1. AuSe (gold monoselenide) (space group C2/m, monoclinic), (010) slab, 3.7 Å thick: r2SCAN meta-GGA (remark: doubtful: it includes the strain energy of another functional's geometry) surface energy per unit area 0.70 J/m^2
2. NbSnS3Se (space group P3m1, trigonal), neutral point defect V_S (site 1 of 3), 24-atom simulation cell: r²SCAN+rVV10 density of states within about 0.4 eV of the Fermi energy 0.324 states/eV per atom
3. Al5P2As3 (space group R3m): DFT (PBE) unit-cell parameter a 3.988 Å, unit-cell edge length c 48.85 Å, density 3.122 g cm⁻³, mean nearest-neighbour distance 2.422 Å, separation of the closest pair of atoms 2.387 Å
4. PbSi5C6 (space group Cm), P substituting for Si (site 3 of 5), 1 in 10: RPBE (remark: doubtful: it includes the strain energy of another functional's geometry) energy of substitution 2.06 eV
5. Cr3Te2Se (11-20) surface (space group P-6m2, hexagonal), 5.7 Å thick: DFT (PBE) (remark: doubtful: it includes the strain energy of another functional's geometry) surface energy per unit area 0.49 J/m^2
6. tungsten molybdenum selenide (WMoSe4) (space group Pmma, orthorhombic), two-dimensional (2D) nanosheet, thickness of 2 layers: GLLB-SC (remark: doubtful) electron effective mass 0.71 m_0
7. magnesium cadmium lead fluoride (Mg2CdPbF8) (space group I4/mmm, tetragonal): PET-MAD-S 1.6 (machine-learned potential) max. Γ phonon freq. (computed cell) 430.4 cm-1
8. vanadium cobalt silicide (VCoSi), (110)-cut slab, thickness: approx. 12 Å, indexing: ordered cell, substitution: Ga for outermost Si: DFT (PBE) net magnetic moment μ 0.19 μB/atom
9. BiSbTe3 (space group P2_1/m, monoclinic): HSE06@PBE calculated min. direct gap 0.607 eV
10. Cd2SSe (11-20) surface (space group P3m1, trigonal), 8.4 Å thick: DFT (PBEsol) surface energy per unit area 0.32 J/m^2
11. ScAg2 intermetallic (space group I4/mmm, tetragonal), (110) slab, 10.1 Å thick: DFT (PBE) mean nearest-neighbour distance 2.895 Å, film thickness t from the outermost nuclear positions 7.566 Å, separation of the closest pair of atoms 2.870 Å
12. Al2PAs (space group R3m): DFT (PBE) hole effective mass (harmonic mean over directions) 0.277 m_0, polycrystalline shear modulus in the Voigt-Reuss-Hill approximation 43.11 GPa, E_Hill 108.5 GPa, second-order elastic constant C11 140.0 GPa, second-order elastic constant C12 46.29 GPa
13. ZrTiO4 (zirconium titanate) (space group Pc, monoclinic), (010) slab, 15.0 Å thick: DFT (PBE) surface energy per unit area 1.21 J/m^2
14. Pb2ZrTiO6 (PZT 50/50) (space group I4mm, tetragonal), vanadium incorporated on the Zr sublattice, substituted fraction x = 1/4: DFT (PBEsol) M_tot per cell 1 μ_B
15. Zr3CN2 (10-10) surface (space group P-3m1, trigonal), 8.5 Å thick: SevenNet-0 (machine-learned potential) surface energy per unit area 2.23 J/m^2
16. BiSbSTe2 (space group R3m, rhombohedral): PBE+D3(BJ) hole effective mass (harmonic mean over directions) 0.157 m_0
17. HfTaNbC3 (space group Imm2), neutral Nb-on-Hf antisite, 30-atom cell, from the pure elements: r2SCAN meta-GGA E_f 0.99 eV
18. TiTaCN (11-20) surface (space group R3m, rhombohedral), 9.2 Å thick: BLYP work function Φ 3.01 eV
19. Al3BP4 (space group P-43m, cubic): DFT (PBEsol) max. Γ phonon freq. (computed cell) 582.4 cm-1, mixing energy relative to AlP and BP in the F-43m structure 158.1 meV per atom
20. beta-Sn-type indium antimonide (100) surface, 5.8 Å thick: SevenNet-0 (machine-learned potential) surface energy per unit area 0.18 J/m^2
21. Ta2Nb2AsP3 (space group Cm, monoclinic): PET-OMat-S (machine-learned potential) bulk modulus B 193 GPa
22. indium gallium antimonide (In2GaSb3) (space group P3m1, trigonal), neutral point defect Ga_In (site 2 of 2), biaxial ε∥ = +2% in (0001) ({111} in cubic indices), 24 atoms/cell, μi from the pure elements: DFT-LDA (remark: doubtful: it includes the strain energy of another functional's geometry) E_f 0.13 eV
23. Sb2SeTe2 (space group R3m), sheet, 2 layers: PBE+D3(BJ) (remark: doubtful) valence band maximum below the vacuum level 5.26 eV
24. CsKGe2I6 (space group R3m, rhombohedral): WC (remark: doubtful: it includes the strain energy of another functional's geometry) mixing energy relative to CsGeI3 and KGeI3 in the R3m structure 0.481 meV per atom
25. Cd2ZnCl6 (space group C2/m): HSE06@PBE calculated min. direct gap 5.051 eV
26. rubidium copper titanium phosphide (RbCuTiP2) (space group P-4m2, tetragonal): HSE06 hybrid DFT calculated Eg 1.35 eV
27. AgNO2 (silver nitrite) (space group Imm2, orthorhombic), point defect C_N, substituted fraction x = 1/8: r2SCAN meta-GGA (remark: doubtful: it includes the strain energy of another functional's geometry) energy of substitution -1.41 eV
28. Mg8ZnCdO10 (space group C2/m): revPBE hole effective mass (harmonic mean over directions) 2.027 m_0
29. Al2PN (space group P-4m2): DFT (PBEsol) average volume per atom 14.8 Å³ per atom
30. Janus PtSSe (space group P3m1), sheet, 2 layers: r²SCAN+rVV10 (remark: doubtful) valence band maximum below the vacuum level 4.85 eV
31. corundum-type gallium(III) oxide (0001) surface, 4.5 Å thick: DFT (PBEsol) E_vac − E_CBM 3.81 eV [measured: Ga2O3 (β): electron affinity = 4 eV (bulk)]
32. LiGeSi (11-20) surface (space group R3m, rhombohedral), 5.8 Å thick: r²SCAN+D3(BJ)-ATM (remark: doubtful: it includes the strain energy of another functional's geometry) surface energy per unit area 0.96 J/m^2